Relaxed structures from a DFT study of these cases:
- (ethylcyclopentadienyl)(pyrrolyl)ruthenium adsorbed on bare Pt(111)
- the reaction Ru(EtCp)(NC4H4) → C11H12NRu* + H* (by C-H scission; Ru(EtCp)(NC4H4) = (ethylcyclopentadienyl)(pyrrolyl)ruthenium) on bare Pt(111)
- the reaction Ru(EtCp)(NC4H4) → Ru(EtCp)* + NC4H4* (Ru(EtCp)(NC4H4) = (ethylcyclopentadienyl)(pyrrolyl)ruthenium) on bare Pt(111)
- the reaction Ru(EtCp)(NC4H4) → Ru(NC4H4)* + EtCp* (Ru(EtCp)(NC4H4) = (ethylcyclopentadienyl)(pyrrolyl)ruthenium) on bare Pt(111)

They can include metastable forms and reference structures, such as a clean host or a free molecule. Learned potentials proposed many of the starting structures, and made any amorphous part.

A molecule (C11H13NRu), relaxed in r2SCAN+rVV10:
26
C11H13NRu
Ru 0.671 -0.053 -0.474
C 1.036 -0.447 1.629
C -0.362 -0.607 1.362
C -1.468 0.166 2.006
C -2.65 0.446 1.085
C -0.49 -1.664 0.403
C 0.817 -2.142 0.079
C 1.763 -1.387 0.838
H 1.461 0.274 2.312
H -1.059 1.11 2.376
H -1.81 -0.387 2.889
H -3.418 1.017 1.608
H -3.11 -0.48 0.735
H -2.321 1.017 0.216
H -1.415 -2.033 -0.011
H 1.049 -2.934 -0.616
H 2.835 -1.509 0.817
N -0.169 1.784 -1.314
C 1.178 1.962 -1.059
C 1.975 1.074 -1.837
C 1.06 0.303 -2.607
C -0.238 0.768 -2.25
H 1.508 2.726 -0.373
H 3.051 1.012 -1.847
H 1.297 -0.467 -3.323
H -1.191 0.451 -2.644

A slab (C11H13NPt64Ru), relaxed in r2SCAN+rVV10 with the first 32 atoms held:
90
Lattice="11.1024 0 0 -5.5512 9.615 0 0 0 30" pbc="T T F"
Pt 0 1.602 6
Pt 2.776 1.602 6
Pt 5.551 1.602 6
Pt 8.327 1.602 6
Pt -1.388 4.006 6
Pt 1.388 4.006 6
Pt 4.163 4.006 6
Pt 6.939 4.006 6
Pt -2.776 6.41 6
Pt 0 6.41 6
Pt 2.776 6.41 6
Pt 5.551 6.41 6
Pt -4.163 8.814 6
Pt -1.388 8.814 6
Pt 1.388 8.814 6
Pt 4.163 8.814 6
Pt 1.388 0.801 8.266
Pt 4.163 0.801 8.266
Pt 6.939 0.801 8.266
Pt 9.715 0.801 8.266
Pt 0 3.205 8.266
Pt 2.776 3.205 8.266
Pt 5.551 3.205 8.266
Pt 8.327 3.205 8.266
Pt -1.388 5.609 8.266
Pt 1.388 5.609 8.266
Pt 4.163 5.609 8.266
Pt 6.939 5.609 8.266
Pt -2.776 8.012 8.266
Pt 0 8.012 8.266
Pt 2.776 8.012 8.266
Pt 5.551 8.012 8.266
Pt 5.552 0.002 10.509
Pt -1.384 2.403 10.5
Pt 1.386 2.405 10.502
Pt 4.162 2.403 10.512
Pt 6.939 2.403 10.508
Pt 0.005 4.827 10.547
Pt 2.778 4.806 10.511
Pt 5.548 4.81 10.51
Pt 8.325 4.806 10.504
Pt -4.164 7.215 10.502
Pt -1.374 7.204 10.545
Pt 1.374 7.204 10.547
Pt 4.162 7.214 10.501
Pt -2.779 9.613 10.504
Pt 2.777 9.609 10.501
Pt 5.55 9.613 10.509
Pt 0.006 1.594 12.788
Pt 2.776 1.603 12.801
Pt 5.55 1.608 12.799
Pt 8.325 1.599 12.787
Pt -1.398 3.991 12.774
Pt 1.404 3.977 12.79
Pt 4.167 4.003 12.804
Pt 6.932 4.005 12.791
Pt -2.812 6.412 12.778
Pt 2.808 6.411 12.777
Pt 5.549 6.413 12.798
Pt -4.166 8.816 12.8
Pt -1.402 8.844 12.779
Pt 1.401 8.838 12.786
Pt 4.167 8.817 12.797
Pt -0.004 6.404 12.919
H -1.411 2.759 15.006
N 0.011 6.479 14.957
H 7.435 4.428 15.268
H 2.03 5.843 15.333
H -1.911 7.381 15.306
C -0.974 7.072 15.747
H 6.932 2.036 15.788
C 1.128 6.255 15.762
C -1.294 3.12 16.023
H 5.522 3.062 16.03
C 7.411 4.086 16.314
C 6.525 2.842 16.404
H 0.801 2.514 16.501
Ru -0.533 5.116 16.571
C -0.119 2.985 16.814
C 8.807 3.814 16.769
H 6.985 4.906 16.899
C 0.865 6.747 17.062
C -0.463 7.26 17.054
H 6.447 2.482 17.433
H 1.553 6.731 17.892
H -0.989 7.719 17.876
C -0.384 3.592 18.081
C -1.724 4.1 18.052
H 0.301 3.659 18.912
H -2.223 4.619 18.857

A slab (C11H13NPt64Ru), relaxed in r2SCAN+rVV10 with the first 32 atoms held:
90
Lattice="11.1024 0 0 -5.5512 9.615 0 0 0 30" pbc="T T F"
Pt 0 1.602 6
Pt 2.776 1.602 6
Pt 5.551 1.602 6
Pt 8.327 1.602 6
Pt -1.388 4.006 6
Pt 1.388 4.006 6
Pt 4.163 4.006 6
Pt 6.939 4.006 6
Pt -2.776 6.41 6
Pt 0 6.41 6
Pt 2.776 6.41 6
Pt 5.551 6.41 6
Pt -4.163 8.814 6
Pt -1.388 8.814 6
Pt 1.388 8.814 6
Pt 4.163 8.814 6
Pt 1.388 0.801 8.266
Pt 4.163 0.801 8.266
Pt 6.939 0.801 8.266
Pt 9.715 0.801 8.266
Pt 0 3.205 8.266
Pt 2.776 3.205 8.266
Pt 5.551 3.205 8.266
Pt 8.327 3.205 8.266
Pt -1.388 5.609 8.266
Pt 1.388 5.609 8.266
Pt 4.163 5.609 8.266
Pt 6.939 5.609 8.266
Pt -2.776 8.012 8.266
Pt 0 8.012 8.266
Pt 2.776 8.012 8.266
Pt 5.551 8.012 8.266
Pt 0.022 0 10.545
Pt 8.323 0.005 10.495
Pt -1.362 2.389 10.533
Pt 4.136 2.397 10.527
Pt 6.94 2.41 10.481
Pt -2.78 4.815 10.487
Pt -0.005 4.81 10.498
Pt 2.779 4.807 10.496
Pt 5.551 4.808 10.511
Pt -4.171 7.241 10.531
Pt -1.392 7.236 10.54
Pt 1.389 7.21 10.502
Pt 4.165 7.205 10.493
Pt -0.02 9.608 10.531
Pt 1.395 2.384 10.551
Pt -2.763 9.609 10.572
Pt -0.055 1.627 12.837
Pt 5.577 1.631 12.75
Pt 8.285 1.604 12.781
Pt -1.408 4.04 12.779
Pt 1.403 4.043 12.767
Pt 4.159 4.016 12.798
Pt 6.928 4.012 12.796
Pt -2.79 6.385 12.765
Pt 0.006 6.409 12.783
Pt 2.776 6.409 12.798
Pt 5.541 6.413 12.799
Pt 1.391 8.81 12.777
Pt 4.138 8.778 12.754
Pt 2.803 1.595 12.902
Pt -4.132 8.8 12.909
Pt -1.379 8.808 12.98
N 0.095 1.503 14.847
H -3.029 6.553 14.909
C -1.22 8.945 15.037
H 4.823 1.56 15.114
H -0.218 8.498 15.165
H 4.714 9.202 15.172
H 1.058 3.376 15.265
C 4.253 0.739 15.535
H -0.647 6.091 15.512
C 10.842 0.39 15.613
Ru 1.924 0.575 15.601
C 0.748 2.419 15.662
C -2.641 6.855 15.901
C -2.271 8.298 15.897
H -1.746 4.914 16.222
C -1.448 5.964 16.249
H -3.467 6.69 16.6
C 3.687 0.77 16.821
C 0.165 0.61 16.939
C 0.805 1.883 16.972
C -2.467 9.104 17.044
H -1.051 6.198 17.241
H 3.718 1.596 17.516
H 1.239 2.371 17.831
H 5.568 9.546 17.764
H -2.967 8.786 17.949

A slab (C11H13NPt64Ru), relaxed in r2SCAN+rVV10 with the first 32 atoms held:
90
Lattice="11.1024 0 0 -5.5512 9.615 0 0 0 30" pbc="T T F"
Pt 0 1.602 6
Pt 2.776 1.602 6
Pt 5.551 1.602 6
Pt 8.327 1.602 6
Pt -1.388 4.006 6
Pt 1.388 4.006 6
Pt 4.163 4.006 6
Pt 6.939 4.006 6
Pt -2.776 6.41 6
Pt 0 6.41 6
Pt 2.776 6.41 6
Pt 5.551 6.41 6
Pt -4.163 8.814 6
Pt -1.388 8.814 6
Pt 1.388 8.814 6
Pt 4.163 8.814 6
Pt 1.388 0.801 8.266
Pt 4.163 0.801 8.266
Pt 6.939 0.801 8.266
Pt 9.715 0.801 8.266
Pt 0 3.205 8.266
Pt 2.776 3.205 8.266
Pt 5.551 3.205 8.266
Pt 8.327 3.205 8.266
Pt -1.388 5.609 8.266
Pt 1.388 5.609 8.266
Pt 4.163 5.609 8.266
Pt 6.939 5.609 8.266
Pt -2.776 8.012 8.266
Pt 0 8.012 8.266
Pt 2.776 8.012 8.266
Pt 5.551 8.012 8.266
Pt -1.391 2.425 10.549
Pt 1.385 2.388 10.502
Pt 4.166 2.393 10.51
Pt 6.941 2.391 10.511
Pt -2.772 4.8 10.547
Pt -0.004 4.8 10.542
Pt 2.779 4.8 10.502
Pt 5.547 4.801 10.501
Pt -1.387 7.188 10.528
Pt 1.382 7.193 10.516
Pt 4.164 7.204 10.511
Pt 6.95 7.186 10.521
Pt -2.776 9.599 10.507
Pt -0.001 9.6 10.512
Pt 2.779 9.607 10.501
Pt 5.544 9.605 10.494
Pt 0.016 1.548 12.79
Pt 2.782 1.58 12.792
Pt 5.55 1.58 12.804
Pt 8.312 1.551 12.803
Pt 1.427 3.971 12.769
Pt 4.168 3.982 12.801
Pt 6.905 3.98 12.778
Pt 2.779 6.384 12.801
Pt 5.542 6.386 12.8
Pt -4.185 8.794 12.779
Pt -1.38 8.792 12.782
Pt 1.406 8.785 12.795
Pt 4.163 8.785 12.804
Pt -1.388 3.941 12.878
Pt -2.797 6.409 12.863
Pt 0.02 6.399 12.858
N -1.357 4.147 14.917
H -1.761 9.318 14.999
H 0.749 4.562 15.127
Ru -1.38 6.317 15.127
H 1.179 8.393 15.159
H 7.843 3.324 15.41
C -1.715 8.44 15.64
C -0.182 4.362 15.651
H -3.845 7.746 15.669
C 8.851 3.511 15.752
H 5.837 0.973 15.875
C -2.835 7.64 16.041
C 0.831 8.515 16.201
C -0.549 7.958 16.316
H 7.487 0.736 16.442
C 6.46 0.384 16.555
H 1.513 7.926 16.819
C -0.351 3.778 16.92
C -1.644 3.254 16.975
C -2.389 6.717 17.036
C -0.994 6.915 17.198
H -2.993 5.979 17.541
H 6.131 0.574 17.579
H 0.403 3.74 17.691
H 8.986 2.773 17.818
H -0.348 6.34 17.845

A slab (C11H13NPt64Ru), relaxed in r2SCAN+rVV10 with the first 32 atoms held:
90
Lattice="11.1024 0 0 -5.5512 9.615 0 0 0 30" pbc="T T F"
Pt 0 1.602 6
Pt 2.776 1.602 6
Pt 5.551 1.602 6
Pt 8.327 1.602 6
Pt -1.388 4.006 6
Pt 1.388 4.006 6
Pt 4.163 4.006 6
Pt 6.939 4.006 6
Pt -2.776 6.41 6
Pt 0 6.41 6
Pt 2.776 6.41 6
Pt 5.551 6.41 6
Pt -4.163 8.814 6
Pt -1.388 8.814 6
Pt 1.388 8.814 6
Pt 4.163 8.814 6
Pt 1.388 0.801 8.266
Pt 4.163 0.801 8.266
Pt 6.939 0.801 8.266
Pt 9.715 0.801 8.266
Pt 0 3.205 8.266
Pt 2.776 3.205 8.266
Pt 5.551 3.205 8.266
Pt 8.327 3.205 8.266
Pt -1.388 5.609 8.266
Pt 1.388 5.609 8.266
Pt 4.163 5.609 8.266
Pt 6.939 5.609 8.266
Pt -2.776 8.012 8.266
Pt 0 8.012 8.266
Pt 2.776 8.012 8.266
Pt 5.551 8.012 8.266
Pt 1.375 2.401 10.5
Pt 4.157 2.409 10.484
Pt 6.93 2.402 10.506
Pt 9.702 2.387 10.49
Pt -0.011 4.81 10.495
Pt 2.761 4.819 10.503
Pt 5.545 4.811 10.503
Pt 8.319 4.804 10.491
Pt -4.174 7.227 10.537
Pt -1.395 7.227 10.529
Pt 1.38 7.243 10.547
Pt 4.153 7.218 10.509
Pt -0.008 9.605 10.538
Pt 2.741 9.606 10.549
Pt -5.539 9.599 10.558
Pt -2.77 9.605 10.551
Pt -0.045 1.632 12.789
Pt 5.515 1.626 12.755
Pt 8.309 1.61 12.793
Pt 2.765 1.65 12.76
Pt -1.416 3.99 12.789
Pt 1.369 4.008 12.789
Pt 4.141 4.021 12.793
Pt 6.914 4.009 12.795
Pt -2.788 6.363 12.76
Pt -0.026 6.376 12.765
Pt 2.758 6.409 12.789
Pt 5.513 6.397 12.788
Pt 4.106 8.817 12.796
Pt -4.183 8.834 12.887
Pt -1.383 8.8 12.908
Pt 1.314 8.818 13.019
H 0.315 6.098 14.903
N -3.805 8.876 14.885
H 6.055 1.639 15.097
C 1.083 9.033 15.07
H 1.59 1.365 15.252
H -3.573 6.769 15.258
H 2.158 9.077 15.324
H 2.702 6.619 15.435
C 5.896 0.65 15.518
Ru -1.678 9.034 15.621
C 1.848 0.4 15.662
C -3.484 7.767 15.666
C 0.58 6.532 15.888
C 0.336 8.002 15.889
H 2.184 5.1 16.155
C 2.036 6.182 16.188
H -0.094 6.053 16.607
C 5.359 0.449 16.801
C 2.225 0.018 16.973
C -3.199 8.213 16.977
C -0.165 8.655 17.051
H 2.34 6.554 17.171
H 5.015 1.219 17.478
H 2.355 0.687 17.808
H -2.959 7.579 17.815
H -0.452 8.163 17.971

A slab (C11H13NPt64Ru), relaxed in r2SCAN+rVV10 with the first 32 atoms held:
90
Lattice="11.1024 0 0 -5.5512 9.615 0 0 0 30" pbc="T T F"
Pt 0 1.602 6
Pt 2.776 1.602 6
Pt 5.551 1.602 6
Pt 8.327 1.602 6
Pt -1.388 4.006 6
Pt 1.388 4.006 6
Pt 4.163 4.006 6
Pt 6.939 4.006 6
Pt -2.776 6.41 6
Pt 0 6.41 6
Pt 2.776 6.41 6
Pt 5.551 6.41 6
Pt -4.163 8.814 6
Pt -1.388 8.814 6
Pt 1.388 8.814 6
Pt 4.163 8.814 6
Pt 1.388 0.801 8.266
Pt 4.163 0.801 8.266
Pt 6.939 0.801 8.266
Pt 9.715 0.801 8.266
Pt 0 3.205 8.266
Pt 2.776 3.205 8.266
Pt 5.551 3.205 8.266
Pt 8.327 3.205 8.266
Pt -1.388 5.609 8.266
Pt 1.388 5.609 8.266
Pt 4.163 5.609 8.266
Pt 6.939 5.609 8.266
Pt -2.776 8.012 8.266
Pt 0 8.012 8.266
Pt 2.776 8.012 8.266
Pt 5.551 8.012 8.266
Pt -0.001 0.002 10.514
Pt 5.55 0.001 10.506
Pt -1.383 2.404 10.502
Pt 1.38 2.405 10.503
Pt 4.157 2.404 10.505
Pt 6.943 2.406 10.504
Pt 0 4.823 10.547
Pt 2.776 4.806 10.508
Pt 5.55 4.81 10.511
Pt 8.325 4.807 10.509
Pt -4.165 7.217 10.501
Pt -1.374 7.199 10.545
Pt 1.372 7.203 10.546
Pt 4.163 7.216 10.501
Pt -2.78 9.612 10.503
Pt 2.777 9.612 10.502
Pt -0.002 1.6 12.801
Pt 2.771 1.604 12.793
Pt 5.55 1.616 12.776
Pt 8.327 1.604 12.792
Pt -1.404 3.982 12.784
Pt 1.4 3.984 12.785
Pt 4.166 4.006 12.796
Pt 6.934 4.006 12.801
Pt -2.814 6.412 12.778
Pt 2.808 6.411 12.773
Pt 5.549 6.413 12.798
Pt -4.173 8.818 12.802
Pt -1.41 8.831 12.779
Pt 1.401 8.839 12.784
Pt 4.165 8.818 12.801
Pt -0.005 6.42 12.92
H 4.892 0.624 14.979
N 0.014 6.343 14.959
H -2.031 5.783 15.325
H 2.115 6.627 15.322
H 7.673 0.33 15.379
H 6.858 2.655 15.784
C -1.051 5.927 15.759
C 1.158 6.377 15.757
C 4.926 0.266 16.003
H 8.579 2.505 16.131
C 7.465 0.665 16.404
H -2.753 9.323 16.38
C 7.584 2.19 16.457
Ru -0.269 7.785 16.568
C -1.738 9.394 16.744
C 6.105 0.192 16.805
H 8.219 0.2 17.046
C -0.572 5.657 17.062
C 0.823 5.941 17.062
H 7.407 2.568 17.467
H -1.165 5.299 17.888
H 1.51 5.841 17.886
C -1.258 9.014 18.036
C 0.151 9.272 18.073
H -1.848 8.603 18.84
H 0.807 9.086 18.911

A slab (C11H13NPt64Ru), relaxed in r2SCAN+rVV10 with the first 32 atoms held:
90
Lattice="11.1024 0 0 -5.5512 9.615 0 0 0 30" pbc="T T F"
Pt 0 1.602 6
Pt 2.776 1.602 6
Pt 5.551 1.602 6
Pt 8.327 1.602 6
Pt -1.388 4.006 6
Pt 1.388 4.006 6
Pt 4.163 4.006 6
Pt 6.939 4.006 6
Pt -2.776 6.41 6
Pt 0 6.41 6
Pt 2.776 6.41 6
Pt 5.551 6.41 6
Pt -4.163 8.814 6
Pt -1.388 8.814 6
Pt 1.388 8.814 6
Pt 4.163 8.814 6
Pt 1.388 0.801 8.266
Pt 4.163 0.801 8.266
Pt 6.939 0.801 8.266
Pt 9.715 0.801 8.266
Pt 0 3.205 8.266
Pt 2.776 3.205 8.266
Pt 5.551 3.205 8.266
Pt 8.327 3.205 8.266
Pt -1.388 5.609 8.266
Pt 1.388 5.609 8.266
Pt 4.163 5.609 8.266
Pt 6.939 5.609 8.266
Pt -2.776 8.012 8.266
Pt 0 8.012 8.266
Pt 2.776 8.012 8.266
Pt 5.551 8.012 8.266
Pt 5.551 0.002 10.508
Pt -1.385 2.402 10.499
Pt 1.385 2.403 10.5
Pt 4.163 2.402 10.507
Pt 6.94 2.403 10.51
Pt -0.002 4.826 10.545
Pt 2.778 4.806 10.508
Pt 5.554 4.81 10.51
Pt 8.324 4.806 10.51
Pt -4.162 7.213 10.503
Pt -1.373 7.203 10.547
Pt 1.375 7.201 10.546
Pt 4.163 7.213 10.504
Pt -5.55 9.612 10.51
Pt -2.777 9.609 10.502
Pt 2.781 9.611 10.501
Pt -0.001 1.593 12.789
Pt 2.779 1.599 12.79
Pt 5.551 1.607 12.797
Pt 8.327 1.601 12.796
Pt -1.404 3.975 12.781
Pt 1.398 3.989 12.777
Pt 4.173 4.001 12.793
Pt 6.936 4.002 12.802
Pt -2.806 6.409 12.781
Pt 2.811 6.407 12.785
Pt 5.553 6.409 12.8
Pt -4.166 8.813 12.799
Pt -1.4 8.835 12.785
Pt 1.404 8.843 12.774
Pt 4.167 8.812 12.801
Pt 0.005 6.403 12.92
N -0.024 6.47 14.957
H 1.545 2.756 15.147
H -1.798 5.324 15.347
H 1.602 7.834 15.296
H 3.534 4.517 15.511
H -0.356 1.388 15.553
C 0.784 7.288 15.745
H -1.367 2.811 15.772
C -1.025 5.946 15.773
C 1.741 3.297 16.065
C -0.976 1.925 16.279
C 2.804 4.232 16.259
H 9.285 1.276 16.525
Ru 0.903 5.277 16.539
C -0.875 6.465 17.08
C 0.268 7.314 17.063
C 0.978 3.205 17.266
C -0.186 2.301 17.525
C 2.712 4.724 17.592
H -1.518 6.255 17.919
H 0.67 7.883 17.885
H 0.198 1.389 18
H 3.363 5.456 18.045
C 1.579 4.103 18.209
H -0.84 2.774 18.265
H 1.235 4.271 19.22

A slab (C11H13NPt64Ru), relaxed in r2SCAN+rVV10 with the first 32 atoms held:
90
Lattice="11.1024 0 0 -5.5512 9.615 0 0 0 30" pbc="T T F"
Pt 0 1.602 6
Pt 2.776 1.602 6
Pt 5.551 1.602 6
Pt 8.327 1.602 6
Pt -1.388 4.006 6
Pt 1.388 4.006 6
Pt 4.163 4.006 6
Pt 6.939 4.006 6
Pt -2.776 6.41 6
Pt 0 6.41 6
Pt 2.776 6.41 6
Pt 5.551 6.41 6
Pt -4.163 8.814 6
Pt -1.388 8.814 6
Pt 1.388 8.814 6
Pt 4.163 8.814 6
Pt 1.388 0.801 8.266
Pt 4.163 0.801 8.266
Pt 6.939 0.801 8.266
Pt 9.715 0.801 8.266
Pt 0 3.205 8.266
Pt 2.776 3.205 8.266
Pt 5.551 3.205 8.266
Pt 8.327 3.205 8.266
Pt -1.388 5.609 8.266
Pt 1.388 5.609 8.266
Pt 4.163 5.609 8.266
Pt 6.939 5.609 8.266
Pt -2.776 8.012 8.266
Pt 0 8.012 8.266
Pt 2.776 8.012 8.266
Pt 5.551 8.012 8.266
Pt -0.016 0.027 10.541
Pt 5.55 0.003 10.509
Pt 1.378 2.402 10.529
Pt 4.168 2.405 10.513
Pt 6.922 2.401 10.525
Pt -0.004 4.789 10.548
Pt 5.525 4.802 10.518
Pt 8.324 4.768 10.545
Pt -1.392 7.189 10.51
Pt 1.373 7.193 10.511
Pt 4.147 7.196 10.497
Pt 6.931 7.181 10.505
Pt -2.789 9.595 10.493
Pt 2.768 9.597 10.497
Pt 9.712 2.4 10.553
Pt 2.735 4.769 10.579
Pt 2.804 1.552 12.74
Pt 8.286 1.529 12.77
Pt -1.573 4.019 12.819
Pt 0.008 6.402 12.832
Pt 2.764 6.412 12.81
Pt 5.502 6.42 12.81
Pt -2.845 6.469 12.811
Pt -4.174 8.754 12.794
Pt -1.383 8.803 12.775
Pt 1.373 8.781 12.81
Pt 4.126 8.771 12.809
Pt 0.033 1.465 12.878
Pt 5.533 1.529 12.856
Pt 1.437 4.007 12.934
Pt 4.137 4.016 12.86
Pt 6.866 4.01 12.864
H 5.518 3.187 13.759
C 0.39 3.201 14.402
N -0.838 3.746 14.847
Ru -1.496 5.727 14.903
C 0.507 1.89 15
H 1.454 1.39 15.161
H -1.581 8.626 15.317
H 1.022 8.026 15.55
C -1.434 2.809 15.702
H 1.756 5.622 15.666
H -3.852 7.222 15.713
C -0.655 1.707 15.835
C -1.669 7.692 15.859
H 8.689 3.016 16.103
C -2.87 6.952 16.073
H 10.225 0.832 16.425
C -0.572 6.974 16.445
C 1.871 6.295 16.52
H 2.884 6.697 16.486
C 0.851 7.423 16.452
C -2.545 5.786 16.835
C -1.136 5.806 17.053
H 7.861 5.035 17.174
H 0.982 8.103 17.305
H 1.772 5.711 17.439
H -0.567 5.017 17.523

A slab (C11H13NPt64Ru), relaxed in r2SCAN+rVV10 with the first 32 atoms held:
90
Lattice="11.1024 0 0 -5.5512 9.615 0 0 0 30" pbc="T T F"
Pt 0 1.602 6
Pt 2.776 1.602 6
Pt 5.551 1.602 6
Pt 8.327 1.602 6
Pt -1.388 4.006 6
Pt 1.388 4.006 6
Pt 4.163 4.006 6
Pt 6.939 4.006 6
Pt -2.776 6.41 6
Pt 0 6.41 6
Pt 2.776 6.41 6
Pt 5.551 6.41 6
Pt -4.163 8.814 6
Pt -1.388 8.814 6
Pt 1.388 8.814 6
Pt 4.163 8.814 6
Pt 1.388 0.801 8.266
Pt 4.163 0.801 8.266
Pt 6.939 0.801 8.266
Pt 9.715 0.801 8.266
Pt 0 3.205 8.266
Pt 2.776 3.205 8.266
Pt 5.551 3.205 8.266
Pt 8.327 3.205 8.266
Pt -1.388 5.609 8.266
Pt 1.388 5.609 8.266
Pt 4.163 5.609 8.266
Pt 6.939 5.609 8.266
Pt -2.776 8.012 8.266
Pt 0 8.012 8.266
Pt 2.776 8.012 8.266
Pt 5.551 8.012 8.266
Pt 0.023 0.009 10.518
Pt 2.804 0.011 10.527
Pt 5.57 0.005 10.508
Pt 8.342 0.008 10.492
Pt -1.389 2.407 10.491
Pt 1.4 2.42 10.497
Pt 4.182 2.416 10.504
Pt 0.002 4.823 10.489
Pt 2.778 4.832 10.495
Pt -1.418 7.201 10.548
Pt 1.399 7.225 10.498
Pt 6.933 2.449 10.574
Pt -2.781 4.833 10.553
Pt 5.574 4.848 10.55
Pt -4.152 7.235 10.576
Pt 4.212 7.214 10.557
Pt 4.146 4.042 12.736
Pt 0.025 1.649 12.796
Pt 8.38 1.586 12.809
Pt 2.75 1.751 12.804
Pt -1.326 3.993 12.75
Pt 1.395 4.081 12.807
Pt 0.066 6.419 12.8
Pt 2.795 6.456 12.806
Pt -1.26 8.774 12.824
Pt 1.463 8.829 12.8
Pt 4.187 8.883 12.81
Pt -4.086 8.962 12.826
Pt 5.554 1.577 12.851
Pt 6.952 3.895 12.878
Pt -2.707 6.462 12.938
Pt 5.551 6.498 12.938
Ru 3.902 0.648 14.767
N 6.917 4.623 14.84
C -3.047 5.433 14.922
C 5.818 5.5 14.901
C -3.391 6.81 15.013
C 6.243 6.856 15.006
H -2.101 4.974 15.181
H 4.851 5.099 15.18
H -2.77 7.595 15.421
H 5.668 7.668 15.429
H 0.637 7.802 15.492
H 7.179 0.528 15.584
H 5.589 2.744 15.81
C 4.893 1.987 16.147
H 2.915 3.035 16.134
C 3.491 2.145 16.338
H 2.216 7.856 16.264
C 6.649 0.083 16.436
C 1.179 8.179 16.365
C 5.258 0.626 16.454
C 2.962 0.879 16.716
C -1.504 9.558 16.806
H 1.917 0.662 16.879
H -1.578 8.524 17.108
H 7.164 0.443 17.337
H 0.765 7.71 17.261

A slab (C11H13NPt64Ru), relaxed in r2SCAN+rVV10 with the first 32 atoms held:
90
Lattice="11.1024 0 0 -5.5512 9.615 0 0 0 30" pbc="T T F"
Pt 0 1.602 6
Pt 2.776 1.602 6
Pt 5.551 1.602 6
Pt 8.327 1.602 6
Pt -1.388 4.006 6
Pt 1.388 4.006 6
Pt 4.163 4.006 6
Pt 6.939 4.006 6
Pt -2.776 6.41 6
Pt 0 6.41 6
Pt 2.776 6.41 6
Pt 5.551 6.41 6
Pt -4.163 8.814 6
Pt -1.388 8.814 6
Pt 1.388 8.814 6
Pt 4.163 8.814 6
Pt 1.388 0.801 8.266
Pt 4.163 0.801 8.266
Pt 6.939 0.801 8.266
Pt 9.715 0.801 8.266
Pt 0 3.205 8.266
Pt 2.776 3.205 8.266
Pt 5.551 3.205 8.266
Pt 8.327 3.205 8.266
Pt -1.388 5.609 8.266
Pt 1.388 5.609 8.266
Pt 4.163 5.609 8.266
Pt 6.939 5.609 8.266
Pt -2.776 8.012 8.266
Pt 0 8.012 8.266
Pt 2.776 8.012 8.266
Pt 5.551 8.012 8.266
Pt 0.003 0.002 10.519
Pt 5.565 0.005 10.547
Pt -1.382 2.399 10.496
Pt 1.393 2.402 10.501
Pt 4.195 2.389 10.543
Pt 6.92 2.39 10.55
Pt -2.765 4.803 10.495
Pt 0.012 4.812 10.49
Pt 2.781 4.807 10.496
Pt 5.557 4.812 10.505
Pt -4.155 7.212 10.518
Pt -1.379 7.233 10.532
Pt 4.17 7.213 10.517
Pt -2.757 9.606 10.527
Pt 1.393 7.252 10.569
Pt 2.758 9.598 10.562
Pt 2.746 1.637 12.751
Pt 0.017 1.657 12.828
Pt 8.407 1.653 12.751
Pt -1.37 4.02 12.806
Pt 1.416 4.018 12.81
Pt 4.175 4.034 12.798
Pt 6.974 4.053 12.791
Pt 0.008 6.34 12.76
Pt -2.753 6.382 12.805
Pt 2.813 6.371 12.797
Pt 5.577 6.394 12.816
Pt -4.082 8.77 12.808
Pt 4.157 8.773 12.812
Pt 5.579 1.666 12.937
Pt -1.371 8.793 12.876
Pt 1.417 8.774 13.016
Ru -5.468 9.509 14.746
C 4.883 1.056 14.908
C -0.87 9.197 14.86
C 7.006 0.046 15.016
C 6.285 1.334 14.96
C 0.491 8.601 15.044
H 4.112 1.739 15.243
H 0.131 6.5 15.217
H 2.673 6.795 15.235
H 6.722 2.25 15.338
H 2.455 9.591 15.431
H -1.674 8.781 15.467
C 0.635 7.301 15.782
C 2.053 6.895 16.137
H 2.041 1.28 16.413
C 1.164 0.657 16.489
C -0.193 1.102 16.499
H -0.559 2.117 16.455
H -3.622 8.154 16.534
C -4.445 8.85 16.545
N 10.031 0.038 16.594
H 2.056 5.931 16.648
C 5.27 8.515 16.603
H 0.048 7.417 16.705
H 4.826 7.534 16.66
H 2.518 7.639 16.788
